DFT results

MgCdZn3Te5 (R3m), (11-20) surface, 4.4 Å film by HSE06 → VBM depth below vacuum 6.02 eV
Ga2AuBa (Cmcm) by PET-MAD-S 1.6 (machine-learned potential) → bulk elastic modulus 54 GPa
InN (F-43m), Sb at the In position, 1 of 16 replaced by PBE0 → calculated largest energy gap near the Fermi level 0.780 eV, calculated energy separation between the highest filled and lowest empty states 0.780 eV [experimental value: undoped InN (zincblende, F-43m): band gap = 0.61 eV (direct)]
Zr3MnAl3Si2 (P-62m) by MGGAC → DOS near EF (about ±0.4 eV) 0.436 states/eV per atom
Yb9Si13Ge2 (Cm), middle pair by r2SCAN (remark: doubtful) → DOS near EF (about ±0.4 eV) 3.804 states/eV per atom, binding energy Eb of the defect pair (negative for attraction) -0.029 eV
La2CuZn4Al3 (P-4m2), neutral Cu-on-Al antisite (5-fold site), 30-atom cell by LDA → DOS near EF (about ±0.4 eV) 0.527 states/eV per atom
Sn3Ti2Se10 (P-1), Bi at the Se position (site 2 of 5), 1 of 20 replaced by MACE-MPA-0 (machine-learned potential) (remark: doubtful: it includes the strain energy of another functional's geometry) → substitutional energy 0.23 eV
AlZnCu4 (C2/m), (010) surface, film thickness 7.0 Å by LDA (remark: doubtful: it includes the strain energy of another functional's geometry) → surface energy 2.17 J/m²
ZnMg5Hg2Cd2Se10 (Pm) by r²SCAN50 (remark: doubtful: it includes the strain energy of another functional's geometry) → mixing enthalpy with respect to R3m CdHgZn3Se5 and R3m CdHgMg3Se5 2.475 meV/atom
NaSnF2Cl (P21/m), (110) surface, 10.0 Å film by vdW-DF3-opt2 → conduction band minimum below the vacuum level 2.47 eV
AuPd2Sc5 (I4/mcm), neutral Pd antisite on the Sc site (12-fold site), supercell size: 32 atoms by HSE06 → DOS near EF (about ±0.4 eV) 0.713 states/eV per atom
SnPdSe3 (P2_1/m), two-dimensional structure, 2L by r²SCAN+D3(BJ) → average nearest-neighbor distance 2.579 Å, distance between the outermost atomic planes 15.52 Å, average spacing between adjacent layers 9.171 Å